{"formula": "Al_Mo at the (114)[1-10] symmetric tilt grain boundary in C11b MoSi2", "case": "solute on the Mo site 0.5 Å away from the interface plane, boundary area of 0.81 nm² per solute atom", "xc": "r2SCAN meta-GGA", "remark": "not checked against measurements", "segregation energy from a substitutional site in bulk MoSi2 (negative if bound) [eV]": -1.33}
{"formula": "aluminum on Mo sites in the tetragonal MoSi2(110) / N-terminated TiN(111) coincidence interface", "case": "1 solute per 0.71 nm², 4:9 surface unit cell match, twist angle 0.1°, TiN strain 0.9% and 0.6%", "xc": "r2SCAN meta-GGA", "remark": "not checked against measurements; an idealized interface, with no sites tried inside the TiN; the solute relaxes over 1 Å off that site", "segregation energy from a substitutional site in bulk MoSi2 (negative if bound) (most stable site) [eV]": -4.31}
{"formula": "Co in place of Si at the CSL interface of tetragonal MoSi2(110) with β-Si3N4(0001)", "case": "1 solute per 0.53 nm², 3:1 surface unit cell match, twist angle 29.9°, Si3N4 strain 3.1% and 2.8%", "xc": "DFT (PBEsol)", "remark": "not checked against measurements; an idealized interface, with no sites tried inside the Si3N4", "segregation energy from a substitutional site in bulk MoSi2 (negative if bound) (most stable site) [eV]": -1.28}